compound	space group	system	theory	calculated energy gap [eV]
InGa3N3As	Cm	(010) surface, 3.5 Å film	HSE06	2.94
BaPdTe	-	slab model of the (110) surface, approximately 11 Å thick, indexed in the ordered unit cell, with Ca on the outermost Ba sites	HSE06	1.22
tetragonal LaRhNiSnAs	P4/nmm	(100)-oriented surface, film thickness 4.3 Å	PBEsol+DMFT	0.00
TaGeSb	-	(100) film, about 7 Å thick (on the ordered crystal's own axes), with V for the outermost Ta	HSE06	0.00
monoclinic MgPt2Si2	C2/m	(010)-oriented surface, film thickness 6.8 Å	EV93	0.00
Nb3WMo2	-	slab model of the (001) surface, roughly 14 Å in thickness, a {110} face of the cubic parent, outermost molybdenum substituted with silicon	PBEsol	0.00
rhombohedral uranyl fluoride	R-3m	2D sheet, layer count 3	r2SCAN+rVV10+SOC	2.18
hexagonal Co3Ag	P-6m2	(11-20)-oriented surface, film thickness 6.4 Å	r2SCAN	0.00
orthorhombic Cu4In3Bi	Pmm2	-	PBEsol	0.00
tetragonal Nb4N5	I4/m	(110)-oriented surface, film thickness 19.3 Å	r2SCAN+SOC	0.00
tetragonal MnCo3	I4/mmm	(100)-oriented surface, film thickness 3.5 Å	HSEsol	0.00
hexagonal Zr3Ti3GaBiSb	P-6	-	r2SCAN	0.00
monoclinic Zr2Ta2NbFe	C2/m	-	HSE06	0.00
orthorhombic FeCo3B2	Fmm2	-	r2SCAN	0.00
rhombohedral RbSbTe2	R3m	(11-20)-oriented surface, film thickness 4.4 Å	HSE06	2.26
tetragonal YTaGe	P4/nmm	(100)-oriented surface, film thickness 10.0 Å	r2SCAN+SOC	0.00